Compound & Symmetry & System & Method & Remark & Result \\
\hline
NiIrSi₂ & Pmn2₁ & (100)-oriented surface, t_film = 5.2 Å & PBEsol & - & work function 4.88 eV \\
ordered CuCl₀.₅I₀.₅ & Pmc2₁ & - & PET-OMAD-S (machine-learned potential) & without LO-TO splitting & highest zone-center phonon 231 cm⁻¹ \\
theta-Al₂O₃ & - & (110)-oriented surface, t_film = 5.7 Å & PBE & - & ionization energy 7.13 eV \\
Bi₂Sb₄Se₃Te₆ & - & freestanding sheet & AM05 & - & ionization energy 5.07 eV \\
ordered In₀.₅Al₀.₅N & R3m & lead incorporated on the aluminum sublattice (Pb_Al), sublattice concentration 1/7 & LDA & doubtful: it includes the strain energy of another functional's geometry & substitution energy 4.45 eV \\
TaWMo₂Si₈ & Cmm2 & - & PET-OMat-S (machine-learned potential) & - & lowest optical phonon at the zone centre (negative if imaginary) 117.0 cm⁻¹ \\
A-type Y2O3 & P-3m1 & (0001) surface, 5.9 Å film & WC & - & ionization energy 6.38 eV \\
Ti₆SeS₅ & P6̄m2 & neutral interstitial nitrogen atom (Nᵢ), 36-atom supercell, referenced to the pure elements & PBEsol & - & formation energy 1.23 eV \\
BiSb5Te9 & Cm & sheet, 1 layer & r²SCAN+D3(BJ)-ATM & - & calculated band gap 0.94 eV \\
ordered In₀.₅Ga₀.₅Se & P4/nbm & - & PBEsol & - & density 5.808 g/cm³; mean distance to the nearest neighbour 2.670 Å; lattice constant a 7.781 Å; lattice constant c 6.470 Å; mean distance from In to its 4 nearest neighbours 2.915 Å; mean distance from Ga to its 4 nearest neighbours 2.875 Å \\
MgZnRh₄O₈ & F4̄3m & neutral magnesium-on-rhodium antisite (Mg_Rh), 28-atom supercell, referenced to the pure elements & PBEsol & - & formation energy -4.69 eV \\
WN₂ & P6₃/mmc & (112̄0)-oriented surface, t_film = 7.3 Å & PBE & - & work function 3.81 eV \\
TiMoC₂ & R3̄m & (112̄0)-oriented surface, t_film = 4.5 Å & WC & doubtful: it includes the strain energy of another functional's geometry & surface energy 3.39 J/m² \\
skippenite (Bi2Se2Te) & R-3m & sheet, 1 layer & LDA (VWN) & - & electron effective mass 0.09 electron masses \\
CoPt₂Ni & P2/m & neutral nickel vacancy (V_Ni), 32-atom supercell, referenced to the pure elements & r2SCAN & doubtful: it includes the strain energy of another functional's geometry & formation energy 1.08 eV \\
VCrCl₆ & - & freestanding sheet & HSE06 & - & largest spin moment on one atom 2.763 μB \\
ordered Ge₀.₅Si₀.₅O₂ & P2₁ & (100)-oriented surface, t_film = 13.2 Å & HSE06@PBE & - & calculated band gap 2.85 eV \\
Bi3SbSe3Te3 & - & As substituting for Se (next to 3 Bi) in a sheet, 1 in 6 & revPBE & - & work function 5.29 eV \\
La3Sc & - & (0001) film, about 8 Å thick & PBEsol & - & calculated band gap 0.00 eV \\
CsKAgInCl₆ & F4̄3m & - & r²SCAN+D3(BJ) & doubtful: it includes the strain energy of another functional's geometry & energy of mixing from Cs2AgInCl6 and K2AgInCl6 in the Fm-3m structure 1.400 meV/atom \\
CaCo₂P₂ & I4/mmm & (100)-oriented surface, t_film = 3.8 Å & SevenNet-l3i5 (machine-learned potential) & - & surface energy 1.32 J/m² \\
TaNbC2 & C2/m & - & PBEsol & - & lattice constant a 13.69 Å; lattice constant b 3.149 Å; lattice constant c 6.287 Å; density 11.25 g/cm³; mean distance to the nearest neighbour 2.212 Å; β of the conventional cell 103.3 ° \\
SnGeSb₂SeTe₄ & Cm & - & PET-OMat-S (machine-learned potential) & doubtful: the cell and its end members may not have kept one structure & energy of mixing from Ge2Sb2SeTe4 and Sn2Sb2SeTe4 in the Cm structure 5.671 meV/atom \\
Cd2TeSe & P-4m2 & - & Stillinger-Weber (force field) & - & volume 30.7 Å³ per atom \\